First-principles data

With r2SCAN+rVV10, we obtain for GaB₂N₂As (P3m1) a density of states N(E) averaged over approximately EF ± 0.4 eV of 0.144 states/eV per atom.

With mTASK, we obtain for Ga₃Ag₃S₃Te₂Se (P31m) a density of states N(E) averaged over approximately EF ± 0.4 eV of 0.416 states/eV per atom.

With hybrid DFT (HSE06), we obtain for Rh₂Fe₂SrBaP₄ (C222) a density of states N(E) averaged over approximately EF ± 0.4 eV of 0.257 states/eV per atom, a Voigt–Reuss–Hill shear modulus of 60.84 GPa, an E_Hill of 151.6 GPa, a highest Γ-point phonon frequency of the simulation cell of 448.1 cm^-1, an energy of mixing ΔE_mix (reference states: BaFeRhP₂ and SrFeRhP₂, both in space group I4̄m2) of 6.742 meV per atom and a Poisson's ratio (Voigt–Reuss–Hill average) of 0.246.

Calculations on Al₃Cr₈C (P422) with AM05 yield a density of states N(E) averaged over approximately EF ± 0.4 eV of 0.942 states/eV per atom.

Calculations on HgRu₃SiGe (I4/mmm) with rev-vdW-DF2 yield a density of states N(E) averaged over approximately EF ± 0.4 eV of 0.631 states/eV per atom.

Calculations on SnZr₆Si (Pm3̄) with MS-B86bl yield a density of states N(E) averaged over approximately EF ± 0.4 eV of 1.214 states/eV per atom and an energy of mixing ΔE_mix (reference states: Zr₃Si and Zr₃Sn, both in space group Pm3̄n) of 14.93 meV per atom.

With hybrid DFT (HSE06), we obtain for Ir₃Mn (P2/m) a density of states N(E) averaged over approximately EF ± 0.4 eV of 0.602 states/eV per atom and a maximum spin magnetic moment on a single atom of 4.162 μ_B.

With DFT (r2SCAN), we obtain for Y8Si5C (I-4) (+2.4% biaxial strain in the (001) plane) a density of states N(E) averaged over approximately EF ± 0.4 eV of 0.346 states/eV per atom, an elastic strain energy of 13.99 meV per atom and an average in-plane normal stress (+ tensile, − compressive) of 3.765 GPa.